Calculated properties

With rVV10, we obtain for a 2D sheet of VTe5 [Cmcm, No. 63] (1L) a ΔH_f of 0.04 eV/atom.
Calculations on a neutral Te-on-Hg antisite defect in Hg2NiTeO6 [R-3, No. 148] (40 atoms per supercell) with B3LYP (remark: not the ground state; doubtful) yield a calculated maximum bandgap in the neighbourhood of the Fermi energy of 1.508 eV.
Calculations on a (010) film of TiRh2 (about 8 Å thick, with Ir for the outermost Rh) with HISS yield a work function Φ of 4.57 eV.
With r²SCAN, we obtain for a 2D sheet of CaOCl an ionization potential of 7.69 eV.
With GGA-PBEsol, we obtain for the (010) surface of HfRuSi [Pnma, No. 62] (d_slab = 4.0 Å) a specific surface energy of 2.63 J m⁻².
With r2SCAN-L, we obtain for the (010) surface of VNi2Ge [P21/m, No. 11] (d_slab = 5.7 Å) (remark: doubtful: it includes the strain energy of another functional's geometry) a specific surface energy of 1.74 J m⁻².
With BEEF-vdW, we obtain for the (100) surface of ZrTi3Ge2 [I4mm, No. 107] (d_slab = 7.4 Å) a work function Φ of 3.94 eV.
Calculations on a neutral Ba vacancy in Ba2Pd6SnP [R-3m] (30-atom cell, from the pure elements) with GGA-PBEsol yield a formation enthalpy of 3.70 eV.